Computed values

We ran HSE06 ΔSCF on r²SCAN+rVV10 geometries on an O atom (in O3; bonded to O, and to Si of the surface) of reacted O3 (turned into CH3O3 (with CH3 from the slab, on Si)) on α-cristobalite SiO2(101) with 2.4 OSiMe3 and 2.4 OH per nm² (coverage 0.61 per nm²) (remark: its lab check passed, but had no case like this; one of several forms of this termination; other products may be lower; less sure, as electrons probably drifted into a level that the hole pulls down) and found that its core-level O 1s binding energy (from the vacuum level of the adsorbate-free surface, calibrated to one measured line) is 537.81 eV and its core-level O 1s binding-energy shift (relative to the substrate's own line) is 0.58 eV.